r2SCAN+U, scaled to measurement gives Sr2CaF6 (I4/mmm) an energy of Mn²⁺'s emission from r2SCAN+U of 2.37 eV.
r2SCAN+U, scaled to measurement predicts that Cs4Zn3F10 (Cmce) has an energy of Mn²⁺'s emission from r2SCAN+U of 2.02 eV.
r2SCAN+U, scaled to measurement gives YZn(PO4)(SO4) (I-4m2) an energy of Mn²⁺'s emission from r2SCAN+U of 2.44 eV.
r2SCAN+U, scaled to measurement predicts that Zn13Sb2O16F4 (I-4) (ion: Mn2+) has an energy of Mn²⁺'s emission from r2SCAN+U of 2.36 eV.
r2SCAN+U, scaled to measurement predicts that Zn2Te3O8 (C2/c) (ion: Mn2+) has an energy of Mn²⁺'s emission from r2SCAN+U of 1.62 eV.
r2SCAN+U, scaled to measurement gives sinhalite (MgAlO(BO3)) an energy of Mn²⁺'s emission from r2SCAN+U of 1.70 eV.
r2SCAN+U, scaled to measurement gives MgZn4S5 (Pmn21) (ion: Mn2+) an energy of Mn²⁺'s emission from r2SCAN+U of 1.73 eV.
r2SCAN+U, scaled to measurement predicts that Mg2ZnO3 (Immm) has an energy of Mn²⁺'s emission from r2SCAN+U of 1.71 eV.